First-principles data

According to DFT-r2SCAN, cleavage on the (100) plane of TaC (Fm-3m) (cut between atomic planes 2.23 Å apart, with Ta and C outermost on both sides) has a surface broken bond density Db of 20.1 per nm² and a P-wave modulus perpendicular to the plane of 787 GPa.
At the harmonic transition-state theory on RPBE//rev-vdW-DF2 level, the reaction hfac* + HI* → Hhfac* + I* on Ru(0001) (Hhfac: hexafluoroacetylacetone (enol), hfac: hexafluoroacetylacetonate) shows a log₁₀(k_−1/s⁻¹), reverse step, per site with θ = 1 for each reacting adsorbate, T = 300 °C of -2.1.